1. zinc-blende SiC, substitutional tungsten on the silicon site, μ_tot(q = +1) = 1 μB, μ_tot(q = 0) = 2 μB: HSE06 + one-dimensional multiphonon theory (remark: other routes probably dominate; such values missed their lab check badly, and real capture can be far faster) σ_n (direct multiphonon, 300 K, q = +1) 3e-19 cm², σ_n (direct multiphonon, 150 K, q = +1) 5.9e-19 cm², σ_n (direct multiphonon, 450 K, q = +1) 2.1e-19 cm², electron trapping coefficient at 300 K via direct multiphonon emission, trap charge state +1 prior to capture 6.2e-12 cm³/s, activation energy of the electron capture cross-section near 300 K, charge state +1 -0.02 eV
2. tetragonal GeO2, substitutional mercury on the germanium site, μ_tot(q = -1) = 1 μB, μ_tot(q = -2) = 0 μB: r2SCAN + one-dimensional multiphonon theory with HSE06 coupling (remark: from an extrapolated curve; other routes probably dominate; such values missed their lab check badly, and real capture can be far faster) σ_p (direct multiphonon, 300 K, q = -2) 2.8e-23 cm²
3. wurtzite GaN (space group P6_3mc, no. 186), sulfur–vacancy defect pair (S_N–Vac_Ga), μ_tot(q = -1) = 1 μB, μ_tot(q = -2) = 0 μB: r2SCAN + one-dimensional multiphonon theory with HSE06 coupling (remark: such values missed their lab check badly, and real capture can be far faster) σ_n (direct multiphonon, 300 K, q = -1) 7.1e-20 cm²
4. zinc-blende ZnSe, substitutional phosphorus on the selenium site, μ_tot(q = +1) = 0 μB, μ_tot(q = 0) = 1 μB: HISS + one-dimensional multiphonon theory with HSE06 coupling (remark: one vibration describes it poorly; such values missed their lab check badly, and real capture can be far faster) σ_p (direct multiphonon, 300 K, q = 0) 1.1e-19 cm²
5. β-Si3N4, aluminum–carbon defect pair (Al_Si–C_Si), μ_tot(q = -2) = 1 μB, μ_tot(q = -3) = 0 μB: HISS + one-dimensional multiphonon theory with HSE06 coupling (remark: the pair isn't bound at some charges; the repulsion is overstated; such values missed their lab check badly, and real capture can be far faster) σ_n (direct multiphonon, 300 K, q = -2) 2.1e-20 cm²
6. wurtzite ZnO (space group P6_3mc, no. 186), nitrogen–vacancy defect pair (N_O–Vac_Zn), μ_tot(q = +3) = 0 μB, μ_tot(q = +2) = 1 μB, q = +2 in a metastable atomic configuration: HSE06 + one-dimensional multiphonon theory (remark: it has rearranged away from the named sites; the same atoms are lower as another defect; one charge is never the lowest (negative U); from an extrapolated curve; such values missed their lab check badly, and real capture can be far faster) σ_n (direct multiphonon, 300 K, q = +3) 1.7e-14 cm², σ_n (direct multiphonon, 150 K, q = +3) 3.6e-14 cm², σ_n (direct multiphonon, 450 K, q = +3) 1.1e-14 cm², electron trapping coefficient at 300 K via direct multiphonon emission, trap charge state +3 prior to capture 4e-07 cm³/s, activation energy of the electron capture cross-section near 300 K, charge state +3 -0.03 eV
7. zinc-blende Si0.5Ge0.5 (space group F-43m, no. 216), antimony–vacancy defect pair (Sb_Si–Vac_Si), ordered alloy, total magnetic moment 0 μB for q = +1 and 1 μB for q = 0: HISS + one-dimensional multiphonon theory with HSE06 coupling (remark: the same atoms are lower as another defect; a lower electronic state was found; the spin is unsure; from an extrapolated curve; such values missed their lab check badly, and real capture can be far faster) σ_p (direct multiphonon, 300 K, q = 0) 1.9e-16 cm²
8. zinc-blende GaP, interstitial gallium, μ_tot(q = 0) = 1 μB, μ_tot(q = -1) = 0 μB: HISS + one-dimensional multiphonon theory with HSE06 coupling (remark: one charge is never the lowest (negative U); the carrier changes its orbital on the way; such values missed their lab check badly, and real capture can be far faster) σ_n (direct multiphonon, 300 K, q = 0) 2.3e-15 cm²